Simulation summary

LAK on r2SCAN geometries gives an O atom (bonded to 1 In, 1 Ga and 1 Zn; 3.66 Å from the defect) (the lower in coupling of 2 such) at interstitial H (charge +1; as a hydroxyl; nearest metals Ga at 2.5 Å, Zn at 2.5 Å, Zn at 2.7 Å, Ga at 2.7 Å and Ga at 2.8 Å) in amorphous InGaZnO4 (remark: such values missed their lab check; a learned potential made the glass; includes a lasting rearrangement of the glass) a quadrupole coupling C_Q of ¹⁷O of 4.70 MHz.